Calculated properties

Task: estimate the rev-vdW-DF2 result for CH2OH adsorbed on the (321) face of molybdenum with an existing adlayer of 1.8 acac/nm² (1.67 nm² cell, acac: acetylacetonate) (remark: the layer has a lower arrangement that the search missed).
Answer: sum of net atomic Bader charges over the adsorbate -0.45 e, work function shift upon adsorption -0.04 eV and harmonic ν_max of the adsorbate 3191 cm^-1

Q: What does rev-vdW-DF2 give for the H adatom on I-precovered, Si-terminated TaSi2(10-12) (6.5 I/nm²) (cell cross-section 1.53 nm^2) (remark: the surface itself rearranges; the search may have missed a lower arrangement of the layer)?
A: The sum of net atomic Bader charges over the adsorbate is -0.42 e, the work function shift upon adsorption is 0.03 eV and the harmonic ν_max of the adsorbate is 1303 cm^-1.

Task: estimate the r2SCAN+rVV10 result for ZrCp(NMe2)3 adsorbed on bare θ-TaN(0001), ending in Ta (undissociated, 1.12 molecules/nm²) (remark: partly dissociated, with a bond stretched by over 18%; the surface is metastable, as it has a lower form; at best metastable, as a reacted form is lower in r2SCAN+rVV10).
Answer: adsorbate charge state from Bader charge analysis (net charge, electron gain negative) -2.22 e and Δφ upon adsorption -2.26 eV

Task: estimate the rev-vdW-DF2 result for atomic O adsorbed on Si-terminated Mo3Si(110) precovered with 17.7 Si per nm² (1.35 nm² cell) (remark: the search may have missed a lower arrangement of the layer).
Answer: sum of net atomic Bader charges over the adsorbate -1.61 e, work function shift upon adsorption 0.06 eV and harmonic ν_max of the adsorbate 639 cm^-1

Q: What does rev-vdW-DF2 give for CHOH on ruthenium(0001) with a chd precoverage of 1.3 per nm² (1.59 nm² cell, chd: 1,3-cyclohexadiene) (remark: an adsorbed state may be short-lived; the search may have missed a lower arrangement of the layer)?
A: The sum of net atomic Bader charges over the adsorbate is -0.46 e, the work function shift upon adsorption is -0.14 eV and the harmonic ν_max of the adsorbate is 3491 cm^-1.

Task: estimate the r2SCAN+rVV10 result for H2 adsorbed on Si(111)-(1×1)-Cl with monolayer Cl termination of the top Si atoms (undissociated, 0.87 molecules/nm²).
Answer: adsorbate charge state from Bader charge analysis (net charge, electron gain negative) 0.00 e and ΔE_vac on adsorption 0.00 eV

Task: estimate the r2SCAN+rVV10 result for InMe3 adsorbed on AlN(10-10), with one NH2 on each top Al and one H on each top N (undissociated, 1.08 molecules/nm²).
Answer: adsorbate charge state from Bader charge analysis (net charge, electron gain negative) -0.09 e and ΔE_vac on adsorption 0.87 eV

Q: What does rev-vdW-DF2 give for atomic H adsorbed on Ru/Si-terminated CsCl-type RuSi(110) precovered with 14.4 H per nm² (0.97 nm² cell)?
A: The sum of net atomic Bader charges over the adsorbate is -0.15 e, the work function shift upon adsorption is -0.12 eV and the harmonic ν_max of the adsorbate is 1859 cm^-1.

Q: What does rev-vdW-DF2 give for Rh(100) with adsorbed CH2CH(O)CCH?
A: The sum of net atomic Bader charges over the adsorbate is -0.85 e, the ΔΦ (after minus before adsorption) at one adsorbate per 1.16 nm² is -0.46 eV and the harmonic ν_max of the adsorbate is 2986 cm^-1.

Q: What does rev-vdW-DF2 give for cyclo[CCHCHCHCH] adsorbed on Si-terminated MnP-type RhSi(011) (axes b < a < c) precovered with 15.2 Si per nm² (1.58 nm² cell)?
A: The sum of net atomic Bader charges over the adsorbate is -1.27 e, the work function shift upon adsorption is -0.19 eV and the harmonic ν_max of the adsorbate is 3133 cm^-1.

Q: What does rev-vdW-DF2 give for adsorbed CH3NHCH on Co/Si-terminated CoSi2(110)?
A: The sum of net atomic Bader charges over the adsorbate is -0.61 e, the ΔΦ (after minus before adsorption) at one adsorbate per 1.21 nm² is -0.86 eV and the harmonic ν_max of the adsorbate is 3309 cm^-1.

Task: estimate the rev-vdW-DF2 result for CH2CCHCHCHCHCC* on Al/Cu-terminated θ-CuAl2(101).
Answer: sum of net atomic Bader charges over the adsorbate -4.44 e, ΔΦ (after minus before adsorption) at one adsorbate per 1.41 nm² -0.30 eV and harmonic ν_max of the adsorbate 3042 cm^-1